{"formula": "amorphous In-Ga-Zn oxide (In:Ga:Zn = 3:2:1)", "case": "Ga atom (neighbours O at 1.87, 1.93, 1.94 and 1.95 Å; H at 1.78 Å; nearest metal Ga at 3.02 Å; 1.78 Å from the defect) at an O vacancy holding two H (charge 0; as two H on metals; the missing O was bonded to 2 In, 1 Ga and 1 Zn; nearest metals Zn at 1.7 Å, Ga at 2.0 Å, In at 2.8 Å, In at 2.8 Å and In at 3.2 Å)", "xc": "HSE06 on r2SCAN geometries", "remark": "such values missed their lab check; a learned potential made the glass; includes a lasting rearrangement of the glass", "quadrupole coupling C_Q of ⁷¹Ga [MHz]": 20.5, "field-gradient asymmetry η": 0.38}
{"formula": "amorphous InGaO_x (In/Ga = 1/5)", "case": "Ga atom (bonded to 5 O; 2.32 Å from the defect) at an O vacancy (charge +2; the missing O was bonded to 4 Ga; nearest metals Ga at 2.2 Å, Ga at 2.3 Å, Ga at 3.1 Å, Ga at 3.1 Å and Ga at 3.1 Å)", "xc": "LAK on r2SCAN geometries", "remark": "such values missed their lab check; a learned potential made the glass; includes a lasting rearrangement of the glass", "quadrupole coupling C_Q of ⁷¹Ga [MHz]": -20.4}
{"formula": "amorphous GaZnO_x (Ga/Zn = 5/1)", "case": "Ga atom (bonded to 5 O; 2.62 Å from the defect) at an O vacancy (charge +2; the missing O was bonded to 3 Ga; nearest metals Ga at 1.8 Å, Ga at 1.9 Å, Ga at 2.6 Å, Ga at 3.2 Å and Ga at 3.3 Å)", "xc": "r²SCAN", "remark": "such values missed their lab check; a learned potential made the glass; includes a lasting rearrangement of the glass", "quadrupole coupling C_Q of ⁷¹Ga [MHz]": -24.6, "field-gradient asymmetry η": 0.22}
{"formula": "amorphous InGaO_x (In/Ga = 1/2)", "case": "Ga atom (bonded to 4 O at 1.82 to 1.96 Å), undefected host, quenched structure no. 8", "xc": "r2SCAN with semicore states", "remark": "such values missed their lab check; a learned potential made the glass", "quadrupole coupling C_Q of ⁷¹Ga [MHz]": 27.6}
{"formula": "amorphous GaZnO_x (Ga/Zn = 2/1)", "case": "Ga atom (bonded to 4 O; 2.13 Å from the defect) at an O vacancy (charge +2; the missing O was bonded to 2 Ga and 1 Zn; nearest metals Zn at 1.8 Å, Ga at 2.1 Å, Ga at 2.6 Å, Zn at 3.0 Å and Ga at 3.3 Å)", "xc": "LAK on r2SCAN geometries", "remark": "such values missed their lab check; a learned potential made the glass", "quadrupole coupling C_Q of ⁷¹Ga [MHz]": 17.6}
{"formula": "amorphous Ga2O3", "case": "Ga atom (bonded to 5 O at 1.90 to 1.96 Å), defect-free, quenched sample 8", "xc": "LAK on r2SCAN geometries", "remark": "such values missed their lab check; a learned potential made the glass", "quadrupole coupling C_Q of ⁷¹Ga [MHz]": 28.3}
{"formula": "In-Ga-Zn oxide (amorphous, 1:4:1 metal atomic ratio)", "case": "Ga atom (bonded to 5 O; 3.72 Å from the defect) at an O vacancy holding one H (charge +1; as H on metal; the missing O was bonded to 1 In, 1 Ga and 1 Zn; nearest metals Ga at 1.9 Å, In at 2.2 Å, Zn at 2.2 Å, Ga at 3.4 Å and Ga at 3.6 Å)", "xc": "LAK on r2SCAN geometries", "remark": "such values missed their lab check; a learned potential made the glass", "quadrupole coupling C_Q of ⁷¹Ga [MHz]": -8.0}
{"formula": "amorphous GaZnO_x (Ga/Zn = 1/1)", "case": "Ga atom (bonded to 4 O; 3.36 Å from the defect) at an O vacancy holding one H (charge -1; as H on metal; the missing O was bonded to 2 Ga and 1 Zn; nearest metals Ga at 1.4 Å, Ga at 2.0 Å, Zn at 2.0 Å, Ga at 3.3 Å and Ga at 3.5 Å)", "xc": "HSE06 on r2SCAN geometries", "remark": "such values missed their lab check; a learned potential made the glass; metals trap two of the electrons; includes a lasting rearrangement of the glass", "quadrupole coupling C_Q of ⁷¹Ga [MHz]": 19.3}